Simulation summary

Within LDA on rescaled PBEsol geometries, the B step (close-packed, with a triangular microfacet) on the (111) surface of Ir (space group Fm-3m) (unreconstructed, one layer high, from the vicinal (221) surface with terraces 7.8 Å wide) (remark: the same calculation in r2SCAN+rVV10 missed its lab check) is found to have an E_step per period along the step of 687 meV and a step formation energy β per unit length of 253.9 meV/Å.
The step along [-12-10] (that of faces tilted towards (0001)) on the (10-11) surface of ruthenium metal (space group P6_3/mmc) (one-layer step derived from non-reconstructed vicinal (20-23), 10.8 Å terraces capped by a narrowly spaced plane pair, energetically preferred edge termination at the PBEsol level, its lowest-coordination site being Ru with 7 nearest neighbors) was studied in DFT (PBEsol) (remark: the same calculation in r2SCAN+rVV10 missed its lab check; depends on the convention for the terraces' area, here their perpendicular projection), where its E_step per period along the step equals 400 meV and its step formation energy β per unit length equals 148.8 meV/Å.
The step along [010] on the Al-ended (100) surface of nickel monoaluminide (space group Pm-3m) (unreconstructed single-layer step, vicinal (501) surface, terrace width 14.3 Å, second most stable edge termination in PBEsol at mid-range chemical potentials, lowest-coordinated atom Al (CN 6), 0.5 excess Al atoms per period relative to bulk and terraces) was studied in DFT (PBEsol) (remark: the same calculation in r2SCAN+rVV10 missed its lab check; may include a rearrangement that the flat terrace's cell can't make), where its step energy per repeat unit at the midpoint of the pure-element chemical potential limits equals 534 meV, its step formation energy β per unit length (chemical potentials halfway between the elemental limits) equals 186.4 meV/Å, its formation energy per step period at the chemical potential of elemental nickel equals 873 meV and its formation energy per step period at the chemical potential of elemental aluminum equals 194 meV.
The step along [1-10] on the (110) surface of tungsten disilicide (C11b structure, unreconstructed, one layer high, from the vicinal (1 1 -1) surface with terraces 7.8 Å wide, second lowest-energy edge termination in PBEsol at midway chemical potentials, whose least coordinated atom is Si with 5 neighbours, stoichiometric) was studied in RPBE on rescaled PBEsol geometries (remark: the same calculation in r2SCAN+rVV10 missed its lab check; the unreconstructed terrace may be unstable against steps), where its E_step per period along the step equals 366 meV and its step formation energy β per unit length equals 79.8 meV/Å.
The step along [001] on the (110) surface of tungsten (space group Im-3m) (one atomic layer in height, derived from (210) without reconstruction, steps separated by terraces of width 6.7 Å) was studied in LDA on rescaled PBEsol geometries (remark: the same calculation in r2SCAN+rVV10 missed its lab check), where its E_step per period along the step equals 953 meV and its step formation energy β per unit length equals 303.2 meV/Å.
The step along [1-10] on the (110) surface of Cu (space group Fm-3m) (unreconstructed, one layer high, from the vicinal (9 9 -1) surface with terraces 16.1 Å wide) was studied in RPBE on rescaled PBEsol geometries (remark: the same calculation in r2SCAN+rVV10 missed its lab check; not converged with the slab's thickness or the k-mesh), where its E_step per period along the step equals -8 meV and its step formation energy β per unit length equals -3.1 meV/Å.
The B step (close-packed, with a triangular microfacet) on the (111) surface of Al (space group Fm-3m) (unreconstructed, one layer high, from the vicinal (331) surface with terraces 5.7 Å wide) was studied in DFT (PBEsol) (remark: the same calculation in r2SCAN+rVV10 missed its lab check), where its E_step per period along the step equals 247 meV and its step formation energy β per unit length equals 87.1 meV/Å.
The step along [011] on the (100) surface of metallic rhodium (space group Fm-3m) (one atomic layer in height, derived from (5 -1 1) without reconstruction, steps separated by terraces of width 6.7 Å) was studied in LDA on rescaled PBEsol geometries (remark: the same calculation in r2SCAN+rVV10 missed its lab check), where its E_step per period along the step equals 242 meV and its step formation energy β per unit length equals 91.2 meV/Å.